Simulation summary

corundum (aluminum oxide)
functional: r²SCAN
strain at the best match to Si(111) that keeps its symmetry: 6.6 %
smallest cell that fits Si(111) within 2%: 218 Å²
strain at the best simple match to Si(111) that keeps its symmetry: 19.1 %
strain at the best simple match to Si(111): 19.1 %

Fe3Al (space group Fm-3m)
functional: r²SCAN
strain at the best match to Si(111) that keeps its symmetry: 5.9 %
smallest cell that fits Si(111) within 2%: 167 Å²
strain at the best simple match to Si(111) that keeps its symmetry: 5.9 %
strain at the best simple match to Si(111): 5.9 %